Calculated properties

Formula  Space group  Functional  Heat of formation [eV per atom]
TaLa2LiS4O2  P1, #1  vdW-DF2  -2.5